We ran LDA on SrCaNCl (R-3m) (remark: doubtful: it includes the strain energy of another functional's geometry) and found that its energy relative to the P63mc structure is -4.67 meV/atom. We ran TPSS on SiC (P-6m2) (remark: doubtful: it includes the strain energy of another functional's geometry) and found that its energy relative to the P63mc structure is 1335 meV/atom.